{"compound": "Pd₆CuTe", "space_group": "C2/m", "method": "DFT-r2SCAN", "avg. imaginary dielectric constant from band-to-band transitions (800–2500 nm)": 54.9, "mean absorption cross section per unit volume of a small sphere in water at wavelengths from 700 to 1350 nm [μm² per μm³]": 4.0, "mean absorption cross section per unit volume of a small sphere in water at wavelengths from 400 to 700 nm [μm² per μm³]": 18.2}
{"compound": "LaFe2Ge2", "space_group": "I4/mmm", "method": "DFT-r2SCAN", "avg. imaginary dielectric constant from band-to-band transitions (800–2500 nm)": 26.4, "mean absorption cross section per unit volume of a small sphere in water at wavelengths from 700 to 1350 nm [μm² per μm³]": 6.1, "mean absorption cross section per unit volume of a small sphere in water at wavelengths from 400 to 700 nm [μm² per μm³]": 16.1}